At the DD-PBE0 on HSE06 geometries level, Se on the O site in wurtzite ZnO in P6_3mc, hexagonal (charge +1, spin 1/2, about C1 symmetry, nucleus: O with 4 Zn at 1.92 to 2.00 Å, 3.28 Å from the atom with the most spin) (remark: rough, as it's sensitive to the k-mesh) shows an a_iso(¹⁷O) of -5.70 MHz and an electron–nuclear dipolar coupling constant T for ¹⁷O (A∥ = A_iso + 2T) of -6.78 MHz.
At the DD-PBE0 on HSE06 geometries level, Al on Si's site in HfSiO4 in I41/amd (charge +1, spin 1, about C2 symmetry, nucleus: O with 1 Si at 1.63 Å and 2 Hf at 2.11 to 2.32 Å, 2.79 Å from the atom with the most spin, mean of 2 alike) (remark: a lower, rearranged state exists) shows an a_iso(¹⁷O) of -2.62 MHz, an electron–nuclear dipolar coupling constant T for ¹⁷O (A∥ = A_iso + 2T) of -2.97 MHz, a quadrupolar coupling constant χ of oxygen-17 of 2.98 MHz and an atomic spin population (Voronoi partitioning) of 0.031 electrons.